Computed values

Within PBEsol, the (110) surface of Sr4ZnIn3 (P4/mmm) (5.6 Å film) is found to have a surface energy γ of 0.55 J/m².
Lu on the Pt site in LT-TiPtGe (25% Lu doping) was studied in r2SCAN (remark: doubtful: the cell's symmetry or starting geometry may have kept it from a lower structure), where its M_tot per cell equals 1 μ_B and its largest on-site spin moment equals 0.194 μ_B.
Ta on the Zr site in Na2ZrTeO6 (R-3, rhombohedral) (1/4 substitution) was studied in r²SCAN+rVV10, where its power reflection coefficient at 589 nm equals 8.516 %, its 589 nm refractive index equals 1.823, its optical extinction coefficient at a wavelength of 589 nm equals 0.045, its 193 nm refractive index equals 2.042 and its optical extinction coefficient at a wavelength of 193 nm equals 1.089.
Within PET-MAD-S 1.6 (machine-learned potential), the (100) surface of NaMg2AlSe4 (I-42m) (12.6 Å film) is found to have a surface energy γ of 0.67 J/m².
the Ag5Cu2 (100) surface (C2/m, monoclinic) (9.5 Å thin film) was studied in PBEsol, where its surface energy γ equals 1.34 J/m².
Within PBEsol, InAlTe3 (P21/c) is found to have a formation energy of -0.30 eV atom⁻¹.
Rb2LiCdF6 (Fm-3m, cubic) was studied in MS0, where its calculated VBM–CBM gap equals 0.00 eV.
Within HSE06, Si on the Sn site in L12 Pt3Sn (Pm-3m, cubic) (1/8 substitution) is found to have an average DOS within approximately ±0.4 eV of the Fermi level of 0.249 states/eV per atom.
Measurements on undoped Y2O3 (cubic, Ia-3) find a band gap of 5.6 eV. Ru on the Y site in A-type Y2O3 (1/12 substitution) was studied in HSE06, where its calculated maximum bandgap in the neighbourhood of the Fermi energy equals 1.669 eV, its calculated ε(lowest unoccupied) − ε(highest occupied) equals 0.958 eV, its M_tot per cell equals 1 μ_B and its largest on-site spin moment equals 0.845 μ_B.
Within r2SCAN, the AgCuSb (100) surface (I4/mmm, tetragonal) (4.2 Å thin film) is found to have a mean distance to the closest neighbouring atom of 2.582 Å, a separation of the film's two opposite outermost atomic planes of 3.537 Å and a shortest interatomic contact of 2.521 Å.
B4As3P (P-43m) was studied in WC, where its hole effective mass mh* harmonically averaged over directions equals 0.251 m_0 and its enthalpy of mixing ΔH_mix from the F-43m end members BP and BAs equals 10.11 meV per atom.
Within rev-vdW-DF2, the La2ZnIn (110) surface (P4/mmm, tetragonal) (8.0 Å thin film) is found to have an average DOS within approximately ±0.2 eV of the Fermi level of 1.031 states/eV per atom.